Simulation summary

crystal; case; functional; remark; result
Ru(dmbd)(CO)3 adsorbed on Al-terminated RuAl(100) precovered with 6.2 CH3 per nm²; 1.61 nm² cell, dmbd: 2,3-dimethylbutadiene; r2SCAN+rVV10//rev-vdW-DF2; the same calculation in rev-vdW-DF2 missed its lab check on clean surfaces; adsorption energy, with more negative values meaning stronger binding -0.84 eV
atomic Br on the H-terminated Si(111) surface, with every outermost Si atom capped by one H; surface coverage 0.87 /nm²; r2SCAN+rVV10; not checked against measurements; "E_ad (negative values indicate attraction to the surface) -1.04 eV; adsorption energy relative to ½ Br₂ 0.13 eV"
MoO₂Cl₂ adsorption on AlN(101̄0) bearing Al–NH₂ and N–H terminations, one per top atom; 1.08 intact molecules per nm²; ωB97M-V//r2SCAN+rVV10; not checked against measurements; E_ad (negative values indicate attraction to the surface) -1.68 eV
AlFI₂ on the Al-terminated (100) surface of NiAl; -; optB88-vdW//rev-vdW-DF2; the same calculation in rev-vdW-DF2 missed its lab check; "adsorption energy, with more negative values meaning stronger binding -3.05 eV; ΔE_f [Al(s), HF(g), HI(g), H₂(g) reference] -6.36 eV"
NH3 adsorbed on Ru(10-15) precovered with 1.8 acac per nm²; 1.69 nm² cell, acac: acetylacetonate; RPBE//rev-vdW-DF2; the same calculation in rev-vdW-DF2 missed its lab check on clean surfaces; adsorption energy, with more negative values meaning stronger binding -0.85 eV
NH₃ adsorbed on Rh(211) with a precoverage of 9.4 NH nm⁻²; A = 1.07 nm²; optB88-vdW//rev-vdW-DF2; the same calculation in rev-vdW-DF2 missed its lab check on clean surfaces; adsorption energy, with more negative values meaning stronger binding -0.56 eV
TiCpCl3 adsorbed on Si-terminated C54-TiSi2(111) precovered with 3.3 (Cp) per nm²; A = 1.82 nm²; RPBE//rev-vdW-DF2; the same calculation in rev-vdW-DF2 missed its lab check on clean surfaces; adsorption energy, with more negative values meaning stronger binding 0.81 eV
tris(silyl)amine on bare GaN(101̄0); 1.01 intact molecules per nm²; ωB97M-V//r2SCAN+rVV10; "not checked against measurements; at best metastable, as a reacted form is lower in r2SCAN+rVV10"; E_ad (negative values indicate attraction to the surface) -1.16 eV
Si₂H₆ on Co/Si-terminated CoSi(100) with 3.4 preadsorbed CO per nm²; A = 1.17 nm²; optB88-vdW//rev-vdW-DF2; "the same calculation in rev-vdW-DF2 missed its lab check on clean surfaces; it may split as it lands"; adsorption energy, with more negative values meaning stronger binding -2.17 eV
SiMe3(NHSiMe3) adsorbed on bare monoclinic HfO2(001); coverage 0.95 per nm², intact; rev-vdW-DF2//r2SCAN+rVV10; "not checked against measurements; the surface is metastable, as it has a lower form; at best metastable, as a reacted form is lower in r2SCAN+rVV10; a bond of the surface opens"; E_ad (negative values indicate attraction to the surface) -1.16 eV
MoCl4 adsorbed on Si-terminated tetragonal MoSi2(112) precovered with 7.3 H per nm²; 1.24 nm² cell; r2SCAN+rVV10//rev-vdW-DF2; the same calculation in rev-vdW-DF2 missed its lab check on clean surfaces; adsorption energy, with more negative values meaning stronger binding -2.11 eV
CO on Al/Co-terminated CoAl(110) with 6.6 preadsorbed Al(CH₃) per nm²; A = 0.91 nm²; optB88-vdW//rev-vdW-DF2; the same calculation in rev-vdW-DF2 missed its lab check on clean surfaces; "adsorption energy, with more negative values meaning stronger binding -1.66 eV; shift in adsorption energy vs. the clean surface (positive if weaker) 0.57 eV"